Simulation summary

[DFT-r2SCAN] rhombohedral BeCd₄SSe₄ [R3m], (112̄0) slab, 6.2-Å-thick slab: specific surface energy = 0.3 J m⁻²
[PET-OMAD-S (machine-learned potential)] orthorhombic ordered Mg₀.₅Cd₀.₅S [Pmc2₁], (010) slab, 21.1-Å-thick slab: specific surface energy = 0.4 J m⁻²
[DFT-HSE06] monoclinic La₃Pd₂Sn₄ [C2/m], (010) slab, 7.0-Å-thick slab: electronic DOS in a window of about ±0.2 eV centered on the Fermi energy = 0.717 states/eV per atom
[r2SCAN+D3(BJ)] Sr3Bi2O [Cmcm], (110) surface, 7.5 Å film (remark: doubtful): electronic DOS in a window of about ±0.2 eV centered on the Fermi energy = 0.262 states/eV per atom
[PET-OMAD-S (machine-learned potential)] monoclinic N₄SeTeZr₄ [C2/m]: atomic volume = 16 A^3/atom
[DFT-PBEsol] orthorhombic Co₂Nb₃RuSi₃ [Amm2]: calculated E_gap = 0.0 eV
[SevenNet-0 (machine-learned potential)] orthorhombic Pd₅Sn [Cmmm]: frequency of the lowest Γ-point optical mode (negative values denote imaginary frequencies) = 81.23 cm^-1
[PET-OMat-S (machine-learned potential)] tetragonal Al₂FeMn [I4̄m2], neutral iron-on-manganese antisite defect, 36 atoms per supercell, pure elements as reference: E_form = 0.0 eV